DFT results

Sn6SiO8 (space group No. 216), under 10 GPa pressure by MS0 → calculated band gap E_g 0.33 eV
wolframite nickel tungstate, (010) biaxial strain, ε = -0.75% by HSE (remark: not the ground state) → calculated band gap E_g 3.61 eV [observed: unstrained NiWO4 (wolframite, P2/c): band gap = 2.97 eV]